r2SCAN gives KLi2PS4 (I-42m) (temperature: 300) a maximum directional lattice thermal conductivity at 300 K from the Boltzmann transport equation with r2SCAN of 3.32 W/m·K, an average lattice thermal conductivity κ<sub>L</sub> at 300 K without isotope scattering (Boltzmann transport equation, r2SCAN) of 3.00 W/m·K, a r2SCAN BTE 4ph share of heat-carrying phonon scattering at T = 300 K of 12 % and a mean free path above which phonons carry half of the heat at 300 K (Boltzmann transport, r²SCAN) of 16.2 nm.
HSE06 predicts that BaTiTeO<sub>6</sub> (P312, #149) has a theoretical bandgap energy of 4.24 eV.